DFT results

TaVCo2Sn2 (Pm) was studied in r²SCAN, where its ΔEf equals -0.16 eV atom⁻¹. orthorhombic Ta2Bi2PbO9 (Cmcm) was studied in r²SCAN, where its ΔEf equals -2.26 eV atom⁻¹. tetragonal Ga5AuMg (P4/mmm) was studied in r²SCAN, where its ΔEf equals -0.04 eV atom⁻¹. hexagonal Ga4Pd2Ba3 (P-6m2) was studied in r²SCAN, where its ΔEf equals -0.58 eV atom⁻¹. Within r2SCAN+rVV10, trigonal PuLaKCl6 (P-31c) is found to have a ΔEf of -2.48 eV atom⁻¹. Within r²SCAN, monoclinic ordered Na1.5Li0.5HfO3 (C2/m) is found to have a ΔEf of -2.88 eV atom⁻¹. monoclinic Mo2Br8Cl (C2/m) was studied in r2SCAN+U+rVV10, where its ΔEf equals -0.53 eV atom⁻¹. C28H28CuN14 (P-1) was studied in r2SCAN+rVV10, where its ΔEf equals 0.04 eV atom⁻¹. orthorhombic Zn2RuY2 (Immm) was studied in r²SCAN, where its ΔEf equals -0.37 eV atom⁻¹. Pb5Bi2Se8 (P-3m1) was studied in r2SCAN+rVV10, where its ΔEf equals -0.59 eV atom⁻¹. Within r²SCAN, rhombohedral Ga3Ni4Ge (R3) is found to have a ΔEf of -0.36 eV atom⁻¹. Within r²SCAN, tetragonal Sn3In12Mg (P4/mmm) is found to have a ΔEf of 0.03 eV atom⁻¹. trigonal WSnMnO6 (P-31c) was studied in r2SCAN+U, where its ΔEf equals -2.00 eV atom⁻¹. tetragonal AlRu5Sc2B2 (P4/mbm) was studied in r²SCAN, where its ΔEf equals -0.64 eV atom⁻¹. orthorhombic Pu2SrLiN4 (Cmcm) was studied in r²SCAN, where its ΔEf equals -1.22 eV atom⁻¹. monoclinic Sn4Au3 (C2/m) was studied in r²SCAN, where its ΔEf equals -0.10 eV atom⁻¹.